We ran scalar-relativistic r²SCAN on a two-atom system of uncharged S and Ta in free space (lowest state found, positive when the dipole vector (− to +) points toward Ta) and found that its dipole at 0.25 Å internuclear separation is 1.83 D, its dipole at 0.3 Å internuclear separation is -0.10 D, its dipole at 0.35 Å internuclear separation is -1.30 D, its dipole at 0.4 Å internuclear separation is -3.23 D, its dipole at 0.45 Å internuclear separation is -0.46 D and its dipole at 0.5 Å internuclear separation is -0.44 D.
We ran PBE0-D3(BJ) on gaseous SiF3(OCH2CF3) and found that its electric dipole moment is 2.16 D, its highest occupied molecular orbital eigenvalue, ε_HOMO is -10.04 eV, its theoretical HOMO-LUMO energy gap is 9.62 eV, its zero-point vibrational energy is 153.2 kJ mol⁻¹, its standard-state entropy at 298 K is 421 J/(mol K) and its harmonic IR peak position of the most intense band is 1201 cm^-1.
We ran PBE0-D3(BJ) on gaseous LaCp3(C2H4) and found that its electric dipole moment is 2.33 D, its highest occupied molecular orbital eigenvalue, ε_HOMO is -5.80 eV, its theoretical HOMO-LUMO energy gap is 4.58 eV, its zero-point vibrational energy is 797.2 kJ mol⁻¹, its standard-state entropy at 298 K is 589 J/(mol K) and its harmonic IR peak position of the most intense band is 781 cm^-1.
We ran PBE0-D3(BJ) on gaseous Se(NEtMe)2 and found that its electric dipole moment is 1.84 D, its highest occupied molecular orbital eigenvalue, ε_HOMO is -6.10 eV, its theoretical HOMO-LUMO energy gap is 5.86 eV, its zero-point vibrational energy is 581.3 kJ mol⁻¹, its standard-state entropy at 298 K is 466 J/(mol K) and its harmonic IR peak position of the most intense band is 2982 cm^-1.
When gaseous PCl is calculated with PBE0-D3(BJ), the electric dipole moment is 0.46 D, the highest occupied molecular orbital eigenvalue, ε_HOMO is -6.90 eV, the theoretical HOMO-LUMO energy gap is 4.03 eV, the zero-point vibrational energy is 3.3 kJ mol⁻¹, the standard-state entropy at 298 K is 237 J/(mol K) and the harmonic IR peak position of the most intense band is 557 cm^-1.
We ran ωB97M-V without VV10//ωB97X-D3(BJ) on gaseous BeH2 (name: beryllium dihydride) and found that its μ is 0.00 D.
When gaseous Sn(CH2tBu)Cl3 (name: trichloro(neopentyl)tin) is calculated with ωB97M-V without VV10//ωB97X-D3(BJ), the μ is 4.20 D.
When gaseous Pt(PMe3)2 is calculated with PBE0-D3(BJ), the electric dipole moment is 0.01 D, the highest occupied molecular orbital eigenvalue, ε_HOMO is -5.05 eV, the theoretical HOMO-LUMO energy gap is 4.80 eV, the zero-point vibrational energy is 600.7 kJ mol⁻¹, the standard-state entropy at 298 K is 520 J/(mol K) and the harmonic IR peak position of the most intense band is 954 cm^-1.
When gaseous Ru(EtCp)Me (name: (ethylcyclopentadienyl)(methyl)ruthenium) is calculated with ωB97M-V without VV10//ωB97X-D3(BJ), the μ is 1.38 D.
We ran scalar-relativistic r²SCAN on an isolated pair of neutral Ne and S atoms (lowest electronic state found, positive if the S end is positive) and found that its dipole at 0.8 Å internuclear separation is -5.20 D, its dipole at 0.9 Å internuclear separation is -5.18 D, its dipole at 1 Å internuclear separation is -4.91 D, its dipole at 1.1 Å internuclear separation is -4.52 D, its dipole at 1.2 Å internuclear separation is -4.09 D and its dipole at 1.3 Å internuclear separation is -3.65 D.
When an isolated pair of neutral Tc and Bi atoms (lowest electronic state found, positive if the Bi end is positive) is calculated with scalar-relativistic r²SCAN, the dipole at 0.9 Å internuclear separation is 2.89 D, the dipole at 1 Å internuclear separation is 0.93 D, the dipole at 1.1 Å internuclear separation is 0.75 D, the dipole at 1.2 Å internuclear separation is 0.76 D, the dipole at 1.3 Å internuclear separation is 1.58 D and the dipole at 1.4 Å internuclear separation is 1.12 D.
We ran ωB97M-V without VV10//ωB97X-D3(BJ) on gaseous MnF4 (name: manganese tetrafluoride) and found that its μ is 0.84 D.
We ran ωB97M-V without VV10//ωB97X-D3(BJ) on gaseous SiMe2(OSiH3) (name: dimethyl(siloxo)silicon) and found that its μ is 0.95 D.
We ran PBE0-D3(BJ) on gaseous AlH2I and found that its electric dipole moment is 1.02 D, its highest occupied molecular orbital eigenvalue, ε_HOMO is -7.69 eV, its theoretical HOMO-LUMO energy gap is 5.80 eV, its zero-point vibrational energy is 36.2 kJ mol⁻¹, its standard-state entropy at 298 K is 273 J/(mol K) and its harmonic IR peak position of the most intense band is 760 cm^-1.
When gaseous MnCp(CO)2(PF3) is calculated with PBE0-D3(BJ), the electric dipole moment is 3.63 D, the highest occupied molecular orbital eigenvalue, ε_HOMO is -6.95 eV, the theoretical HOMO-LUMO energy gap is 6.32 eV, the zero-point vibrational energy is 301.6 kJ mol⁻¹, the standard-state entropy at 298 K is 480 J/(mol K) and the harmonic IR peak position of the most intense band is 2056 cm^-1.
We ran scalar-relativistic r²SCAN on an isolated pair of neutral Zn and Ge atoms (lowest electronic state found, positive if the Ge end is positive) and found that its dipole at 1.2 Å internuclear separation is 0.03 D, its dipole at 1.3 Å internuclear separation is -0.30 D, its dipole at 1.4 Å internuclear separation is -0.59 D, its dipole at 1.5 Å internuclear separation is -0.84 D, its dipole at 1.6 Å internuclear separation is -1.06 D and its dipole at 1.8 Å internuclear separation is -1.40 D.
We ran PBE0-D3(BJ) on gaseous [V(iPr)4]2 (remark: a ground state's spin is unsure) and found that its electric dipole moment is 0.22 D, its highest occupied molecular orbital eigenvalue, ε_HOMO is -5.92 eV, its theoretical HOMO-LUMO energy gap is 4.33 eV, its zero-point vibrational energy is 1928.8 kJ mol⁻¹, its standard-state entropy at 298 K is 1076 J/(mol K) and its harmonic IR peak position of the most intense band is 3007 cm^-1.
We ran ωB97X-D3(BJ) on gaseous MoO2(SiH2Cl)Cl (remark: a species has a lower, rearranged form) and found that its dipole moment μ is 1.44 D.
We ran PBE0-D3(BJ) on gaseous SnI4 and found that its electric dipole moment is 0.01 D, its highest occupied molecular orbital eigenvalue, ε_HOMO is -7.94 eV, its theoretical HOMO-LUMO energy gap is 4.33 eV, its zero-point vibrational energy is 6.5 kJ mol⁻¹, its standard-state entropy at 298 K is 424 J/(mol K) and its harmonic IR peak position of the most intense band is 222 cm^-1.
When a two-atom system of uncharged Ga and Mo in free space (lowest state found, positive when the dipole vector (− to +) points toward Mo) is calculated with scalar-relativistic r²SCAN, the dipole at 0.7 Å internuclear separation is 4.09 D, the dipole at 0.8 Å internuclear separation is 4.42 D, the dipole at 0.9 Å internuclear separation is 5.18 D, the dipole at 1 Å internuclear separation is 4.90 D, the dipole at 1.1 Å internuclear separation is 4.51 D and the dipole at 1.2 Å internuclear separation is 4.11 D.
We ran rev-vdW-DF2 on gaseous In2C24H42, the dimer of In(C4H7)3 (C4H7 has SMILES C=C([CH2-])C) (from the crystal with space group P21/c, 4 formula units per primitive cell) and found that its dipole moment μ is 1.07 D.
We ran scalar-relativistic r²SCAN on a two-atom system of uncharged Zn and Re in free space (lowest state found, positive when the dipole vector (− to +) points toward Re) and found that its dipole at 1.4 Å internuclear separation is 2.35 D, its dipole at 1.5 Å internuclear separation is 1.97 D, its dipole at 1.6 Å internuclear separation is 1.59 D, its dipole at 1.8 Å internuclear separation is 0.92 D, its dipole at 2 Å internuclear separation is 0.82 D and its dipole at 2.2 Å internuclear separation is 0.70 D.
When a two-atom system of uncharged La and Au in free space (lowest state found, positive when the dipole vector (− to +) points toward Au) is calculated with scalar-relativistic r²SCAN, the dipole at 0.9 Å internuclear separation is 2.15 D, the dipole at 1 Å internuclear separation is -0.32 D, the dipole at 1.1 Å internuclear separation is -3.33 D, the dipole at 1.2 Å internuclear separation is -5.08 D, the dipole at 1.3 Å internuclear separation is -6.25 D and the dipole at 1.4 Å internuclear separation is -7.01 D.
When gaseous HfBr(NMe2)3 (name: bromotris(dimethylamido)hafnium) is calculated with ωB97M-V without VV10//ωB97X-D3(BJ), the μ is 3.19 D.